| Compound | Symmetry | System | Method | Remark | Volume [Å³ per atom] |
|---|---|---|---|---|---|
| Mo4InSe8 | F-43m | - | GGA-PBEsol | - | 20.8 |
| KCuH3 | Pm-3m | - | LDA | - | 9.4 |
| ordered Zr0.5Ti0.5Si2 | F222 | +1.6% biaxial strain in the (001) plane | PET-OMAD-S (machine-learned potential) | - | 15.5 |
| Li2TaNbO6 | R-3 | - | revTPSS | - | 10.8 |
| Ba2TiSnO6 | Pmm2 | - | rigid-ion Morse (force field) | doubtful | 13.4 |
| TaNb2W3C5 | Cm | -1% biaxial strain in the (010) plane | r²SCAN | - | 11.5 |
| In2GaScTe6 | P-6m2 | - | MACE-MPA-0 (machine-learned potential) | - | 33.6 |
| Sr2TiSnO6 | I4/m | +0.75% uniaxial strain along [001] | PET-MAD-S 1.6 (machine-learned potential) | - | 12.6 |
| hexagonal Na3Bi | P63/mmc | - | PET-OMat-S (machine-learned potential) | - | 30.3 |
| MnFe4Co3 | Cmm2 | - | MEAM (force field) | - | 11.5 |
| ordered W0.5Mo0.5O3 | P21/m | - | rev-vdW-DF2 | - | 12.7 |
| ordered ZrVGe0.5Si0.5 | P4mm | - | GGA-PBE | - | 16.7 |
| ordered Sc0.8In0.2N | C2/m | - | GGA-PBEsol | - | 11.4 |
| NiCuAl2 | P4/mmm | -4.5% biaxial strain in the (110) plane | LDA | - | 11.1 |
| wurtzite AlP | P63mc | +2% biaxial strain in the (0001) plane | revPBE+D3(BJ) | - | 20.5 |
| Co10NiPd | P3m1 | - | PET-OMat-S (machine-learned potential) | - | 11.3 |